Computed values

crystal	space group	case	functional	remark	E_surf [J/m2]	expt.
HgSeTeZn	R3m	(11-20)-oriented surface, slab thickness = 6.5 Å	PET-MAD-S 1.6 (machine-learned potential)	-	0.30	-
Ni2TiW	P4/mmm	(110)-oriented surface, slab thickness = 5.6 Å	r2SCAN+rVV10	doubtful: it includes the strain energy of another functional's geometry	2.86	-
AlBNP	P3m1	(11-20)-oriented surface, slab thickness = 7.9 Å	r2SCAN	-	1.39	-
alpha-Ta2C	P-3m1	(10-10) surface, 16.1 Å film	r2SCAN	-	3.92	-
InS3Sc	Cm	(010)-oriented surface, slab thickness = 7.6 Å	PBE	-	0.40	-
fcc Cu	-	(110)-oriented surface, slab thickness = 8.8 Å	PET-OMAD-S (machine-learned potential)	-	1.97	Cu (Fm-3m): mean surface energy 1.725 J/m²
CoReSi2	P2_1	(001)-oriented surface, slab thickness = 14.0 Å	MACE-MPA-0 (machine-learned potential)	-	2.50	-
ε-NTi2	P4_2/mnm	(001)-oriented surface, slab thickness = 4.6 Å	PBE	-	2.58	-